- Sn2Cu5S7 [C2], +1.2% biaxial strain parallel to (100): PBEsol density of states within about 0.4 eV of the Fermi energy 0.361 states/eV per atom, E(ε) − E(0) 1.454 meV/atom, average in-plane stress (σ_xx + σ_yy)/2 (tensile > 0) 1.093 GPa
- Ir3Cd7 [Im-3m]: PBEsol density of states within about 0.4 eV of the Fermi energy 0.500 states/eV per atom
- In4GaAlN3As3 [Cm], pressure: 15 GPa: r2SCAN (remark: doubtful: the cell's symmetry or starting geometry may have kept it from a lower structure) density of states within about 0.4 eV of the Fermi energy 0.159 states/eV per atom
- Sc3Ag3VS8 [R-3m]: r2SCAN-L density of states within about 0.4 eV of the Fermi energy 0.355 states/eV per atom, spin polarization near E_F 59.59 %, largest atomic spin magnetic moment 1.240 μ_B
- Sr4Hf3TiO11 [Pm]: AM05 density of states within about 0.4 eV of the Fermi energy 0.228 states/eV per atom
- Hf4Fe4Cu2Rh2AlIn3 [Fmm2]: r2SCAN (remark: not the ground state) density of states within about 0.4 eV of the Fermi energy 0.694 states/eV per atom, spin polarization near E_F -23.95 %, largest atomic spin magnetic moment 1.891 μ_B
- AuBiCo6In4 [P3m1]: r2SCAN density of states within about 0.4 eV of the Fermi energy 0.691 states/eV per atom, spin polarization near E_F -47.54 %, largest atomic spin magnetic moment 2.176 μ_B
- Ta3As2 [P4/m], keeping the V3As2 lattice: PBEsol density of states within about 0.4 eV of the Fermi energy 0.409 states/eV per atom